Within PBEsol+D3(BJ), C$_{16}$H$_{11}$BrO (space group P2$_{1}$/c, #14) (at 1 GPa) is found to have a calculated minimum direct band gap of 1.951 eV.